crystal  symmetry  theory  remark  average DOS within approximately ±0.2 eV of the Fermi level [states/eV per atom]  mean Fermi speed [10⁵ m/s]  degree of spin polarisation around EF [%]  largest local magnetic moment (spin contribution) [Bohr magnetons]
TiFeIrZn  F-43m  r2SCAN+rVV10  doubtful  0.907  2.711  -43.99  2.496